Simulation summary

Task: estimate the PBEsol result for the (0001) surface of Nb3Te4 (space group P63/m) (9.0 Å film).
Answer: density of states N(E) averaged over approximately EF ± 0.2 eV 0.935 states/eV per atom